DFT results

r²SCAN+rVV10 with HSE06 band edges run on CuGa3As2Te2 (space group P-4m2), Cu vacancy, in the growth that favours it most finished: formation energy E_f of the defect with charge 0 for a Fermi level at the top of the valence band = 0.21 eV, formation energy E_f of the defect with charge -1 for a Fermi level at the top of the valence band = 0.24 eV
r²SCAN with HSE06 band edges run on CuAl₃P₂Se₂ (space group P4̄m2), O-on-P substitution (OP), at the chemical potential limit most favorable to the defect (remark: further charges may be stable) finished: formation energy E_f of the defect with charge +1 for a Fermi level at the top of the valence band = 1.80 eV, formation energy E_f of the defect with charge 0 for a Fermi level at the top of the valence band = 3.06 eV, formation energy E_f of the defect with charge -1 for a Fermi level at the top of the valence band = 4.27 eV
r²SCAN with HSE06 band edges run on Bi₂O₂(SO₄) (space group C2/c), Pb-on-Bi substitution (PbBi), at the chemical potential limit most favorable to the defect finished: formation energy E_f of the defect with charge +1 for a Fermi level at the top of the valence band = 0.16 eV, formation energy E_f of the defect with charge -1 for a Fermi level at the top of the valence band = 2.07 eV
r²SCAN+rVV10 with HSE06 band edges run on In₇AlP₈ (space group F4̄3m), P-on-In antisite defect (PIn), 4a position (0, 0, 0), optimal growth conditions for forming this defect (remark: further charges may be stable) finished: formation energy E_f of the defect with charge +2 for a Fermi level at the top of the valence band = -0.33 eV, formation energy E_f of the defect with charge +1 for a Fermi level at the top of the valence band = 0.64 eV, formation energy E_f of the defect with charge 0 for a Fermi level at the top of the valence band = 1.87 eV